* FeSeS [Pmn2$_1$, no. 31]: PET-OMAD-S (machine-learned potential) lowest optical-branch frequency at the BZ center (negative for an imaginary mode) 157.6 cm⁻¹
* GaLaO$_3$ [Pm$\bar{3}$m, no. 221], at 2 GPa: PBEsol lowest optical-branch frequency at the BZ center (negative for an imaginary mode) 79.54 cm⁻¹
* S [P3$_2$21, no. 154], (0001)-plane biaxial strain: +1.5%, cell clamped out of plane: r²SCAN+D3(BJ) lowest optical-branch frequency at the BZ center (negative for an imaginary mode) 20.01 cm⁻¹
* InYLi$_2$O$_4$ [I$\bar{4}$m2, no. 119]: r2SCAN lowest optical-branch frequency at the BZ center (negative for an imaginary mode) 41.70 cm⁻¹
* ZrSiGe$_2$ [Amm2, no. 38]: PET-OMat-S (machine-learned potential) lowest optical-branch frequency at the BZ center (negative for an imaginary mode) 79.13 cm⁻¹
* Cd$_2$SSe [P$\bar{4}$m2, no. 115], (001) plane strained biaxially by +3%: PET-OMat-S (machine-learned potential) lowest optical-branch frequency at the BZ center (negative for an imaginary mode) 50.99 cm⁻¹
* NiPdPt$_2$Fe$_2$ [Cm, no. 8]: EAM (force field) lowest optical-branch frequency at the BZ center (negative for an imaginary mode) 73.25 cm⁻¹
* ZrPtSi2 [Pmn21]: PET-OMat-S (machine-learned potential) lowest optical-branch frequency at the BZ center (negative for an imaginary mode) 83.84 cm⁻¹
* In$_2$ZnS$_4$, two-dimensional structure: r2SCAN lowest optical-branch frequency at the BZ center (negative for an imaginary mode) 20.67 cm⁻¹
* InNO$_4$ [P3$_1$21, no. 152]: MACE-MPA-0 (machine-learned potential) lowest optical-branch frequency at the BZ center (negative for an imaginary mode) 53.18 cm⁻¹
* AlGaSc$_2$N$_4$ [R3m, no. 160], at 9 GPa: PBE lowest optical-branch frequency at the BZ center (negative for an imaginary mode) 123.0 cm⁻¹, one-third of the trace of the high-frequency dielectric tensor 9.003, n$_{avg}$ (long-wavelength limit, mean over directions) 3.000
* BeHgZn₂Te₄ [#6]: MACE-MPA-0 (machine-learned potential) lowest optical-branch frequency at the BZ center (negative for an imaginary mode) 23.35 cm⁻¹
* Ge$_3$Si$_5$ [Cmm2, no. 35], uniaxial ε_[010] = +1.6%, ε$_⊥$ = 0: Tersoff (force field) lowest optical-branch frequency at the BZ center (negative for an imaginary mode) 172.7 cm⁻¹
* SnTiCa$_2$O$_6$ [P4/mmm, no. 123]: MACE-MPA-0 (machine-learned potential) lowest optical-branch frequency at the BZ center (negative for an imaginary mode) -217.0 cm⁻¹
* rock-salt PbSe [Fm$\bar{3}$m, no. 225], (001) plane strained biaxially by +2%: r2SCAN lowest optical-branch frequency at the BZ center (negative for an imaginary mode) -40.52 cm⁻¹
* SnNb$_3$S$_8$ [P$\bar{4}$m2, no. 115]: PET-OMat-S (machine-learned potential) lowest optical-branch frequency at the BZ center (negative for an imaginary mode) -99.95 cm⁻¹